{"compound": "zinc oxide", "system": "copper-vacancy pair (Cu_Zn–V_O), charge +2, spin 1/2, about Cs symmetry, nucleus: Zn with 4 O at 1.94 to 2.02 Å, 2.89 Å from the atom with the most spin, mean of 2 alike", "method": "PBEsol on HSE06 geometries", "remark": "the isotropic part lacks core polarization", "isotropic hyperfine coupling constant of ⁶⁷Zn [MHz]": -2.23, "⁶⁷Zn anisotropic hyperfine constant b (A∥ = a + 2b) [MHz]": -0.39}
{"compound": "amorphous In2O3", "system": "In atom (bonded to 5 O; to 4 O without the defect; 3.60 Å from the defect) at an O vacancy (charge +2; the missing O was bonded to 4 In; nearest metals In at 2.2 Å, In at 2.3 Å, In at 2.3 Å, In at 2.7 Å and In at 3.6 Å)", "method": "LAK on r²SCAN geometries", "remark": "such values missed their lab check, which had only other elements; a learned potential made the glass; includes a lasting rearrangement of the glass", "¹¹⁵In C_Q [MHz]": -202}